Calculated properties

At the PBEsol+DMFT level, monoclinic ReMoTiS6 (Cm, No. 8) shows a maximum dynamically screened moment of a d shell in the paramagnetic state of 0.099 μB, a max. instantaneous d moment of 1.742 μB and a quasiparticle mass enhancement of 1.114.
At the PBEsol level, cubic Cu7Ni (Fm-3m, No. 225) shows a polycrystalline Poisson's ratio ν (Hill average) of 0.335, an aggregate compressional wave velocity VP of 5.308 km s⁻¹, a transverse sound velocity vt of the polycrystalline aggregate of 2.643 km s⁻¹ and an elastic Debye temperature θD of 395.1 K.
According to r2SCAN+rVV10, trigonal Ti4Hf2CN5 (P3m1, No. 156) has a mean density of states in a window of roughly ±0.4 eV centred on EF of 0.350 states/eV per atom.
At the HSE06 level, tetragonal Al2CuPSe2 (I-4m2, No. 119) (remark: doubtful) shows a CBM effective mass of 0.31 m_0.
At the PBEsol level, monoclinic Zn3CdSe2Te2 (Cm, No. 8) (+2.4% equibiaxial strain in (001)) shows a V/N of 27.1 Å3/atom.
At the LDA level, orthorhombic NbTa2Si6 (C222, No. 21) shows a formation enthalpy of -0.59 eV/atom.
According to r2SCAN, monoclinic MoNbGe4 (C2/m, No. 12) has a lattice parameter along the a axis of 8.999 angstrom, a b-axis lattice constant of 3.344 angstrom, a c-axis lattice parameter of 6.719 angstrom, a ρ of 8.483 g/cm3, an average nearest-neighbor distance of 2.718 angstrom and a conventional unit cell angle β of 111.8 deg.
According to r2SCAN, cubic IrTiLiSi (F-43m, No. 216) has an εs of 28.5.